First-principles data

Q: What does a fit to the RPA's screening (on r2SCAN's bands) give for Bi1 K1 S1 Te1 (R3m, No. 160)?
A: The range-separation parameter of the model dielectric function is 1.15 Å⁻¹.